According to PBEsol, a neutral Zr vacancy (8-fold site) in Zr5Pb3Te (P63/mcm) (36-atom cell, from the pure elements) has an E_form of 2.6 eV.
At the LDA level, a Cu_Zr⁰ center in ZrAuCu₄ (F4̄3m) (24-atom simulation cell, with respect to the elemental phases) (remark: doubtful: it includes the strain energy of another functional's geometry) shows an E_form of 2.8 eV.
According to LDA, a neutral Ga-on-Ir antisite in HfIrGa5 (P4/mmm) (28-atom cell, from the pure elements) (remark: doubtful: it includes the strain energy of another functional's geometry) has an E_form of 2.4 eV.
According to r²SCAN+rVV10, a Ga_Rh⁰ center in RhCoZnGa (F4̄3m) (32-atom simulation cell, with respect to the elemental phases) (remark: doubtful) has an E_form of 1.6 eV.
According to r2SCAN, a neutral Zr-on-Ni antisite (7-fold site) in ZrNi3Ge2 (P63/mmc) (36-atom cell, from the pure elements) has an E_form of 1.4 eV.
According to r²SCAN+rVV10, a V_S⁰ center (next to 3 Mo) in WMo₃S₄Te₄ (Pmm2) (24-atom simulation cell, with respect to the elemental phases) has an E_form of 3.4 eV.
At the HSE06 level, a neutral S vacancy in Tl3TaS3Se (R3m) (32-atom cell, from the pure elements) (remark: doubtful: it includes the strain energy of another functional's geometry) shows an E_form of 4.0 eV.
At the PBEsol level, a V_Y⁰ center in a sheet of YBr₃ (yttrium bromide) (supercell size: 32 atoms, chemical potential limit: Br-rich) shows an E_form of 2.2 eV.
According to PBEsol, a Cᵢ⁰ center in CaRhAl₁₁ (P1̄) (26-atom simulation cell, with respect to the elemental phases) has an E_form of 0.3 eV.
According to r²SCAN+D3(BJ)-ATM, a V_O⁰ center (next to 4 Cd and 2 Zn) in Cd₃ZnO₄ (Cmmm) (32-atom simulation cell, with respect to the elemental phases) (remark: doubtful: it includes the strain energy of another functional's geometry) has an E_form of 3.3 eV.
According to optB88-vdW, a V_La⁰ center (site 1 of 2) in La₃ZnO₆ (Cmc2₁) (40-atom simulation cell, with respect to the elemental phases) (remark: doubtful: it includes the strain energy of another functional's geometry) has an E_form of 13.4 eV.
According to MACE-MPA-0 (machine-learned potential), a V_Y⁰ center (site 5 of 5) in LaY₁₄Zr (P4/mmm) (32-atom simulation cell, with respect to the elemental phases) has an E_form of 1.7 eV.
According to PBEsol, a Sb_As⁰ center (site 5 of 6) in Ga₇As₆Sb (Cm) (42-atom simulation cell, with respect to the elemental phases) has an E_form of 0.5 eV.
At the PET-MAD-S 1.6 (machine-learned potential) level, a V_W⁰ center in TaNbW₂S₈ (P6̄m2) (48-atom simulation cell, with respect to the elemental phases) (remark: doubtful: it includes the strain energy of another functional's geometry) shows an E_form of 5.6 eV.
At the HSE06 level, a Se_S⁰ center in AlPSSe₃ (P1) (36-atom simulation cell, with respect to the elemental phases) shows an E_form of 0.3 eV.
At the MACE-MPA-0 (machine-learned potential) level, a P_S⁰ center in UPS (P4/nmm) (24-atom simulation cell, with respect to the elemental phases) shows an E_form of 1.1 eV.
According to r2SCAN, a V_Al⁰ center in Ag₆InAl (P4/mmm) (32-atom simulation cell, with respect to the elemental phases) has an E_form of 0.7 eV.
According to rVV10, a neutral Cl vacancy in SbTeCl (P3m1) (27-atom cell, from the pure elements) has an E_form of 2.3 eV.
According to HSE06, a Sn_Ge⁰ center (next to 1 Ge and 3 Sn) in Sn₇Ge₅Si₄ (P1) (32-atom simulation cell, with respect to the elemental phases) (remark: doubtful: it includes the strain energy of another functional's geometry) has an E_form of 0.2 eV.
According to MACE-MPA-0 (machine-learned potential), a neutral Ga vacancy in GaAlPSb (P2/m) (32-atom cell, from the pure elements) has an E_form of 0.8 eV.
At the r2SCAN level, a V_Hg⁰ center (next to 3 S and 1 Se) in CdHgSSe (P3m1) (36-atom simulation cell, with respect to the elemental phases) shows an E_form of 2.5 eV.
At the r2SCAN level, a V_Ti⁰ center in TiMo₇ (P4/mmm) (supercell size: 32 atoms, chemical potential limit: Mo-rich) shows an E_form of 3.6 eV.
At the LDA level, a B_Co⁰ center (4-fold site) in Co₅B₂Si (Fmmm) (32-atom simulation cell, with respect to the elemental phases) (remark: doubtful: it includes the strain energy of another functional's geometry) shows an E_form of 0.8 eV.
According to LDA, a V_Te⁰ center (site 1 of 2) in Sc₆Ge₂PTe₃ (C2/m) (36-atom simulation cell, with respect to the elemental phases) (remark: doubtful: it includes the strain energy of another functional's geometry) has an E_form of 4.0 eV.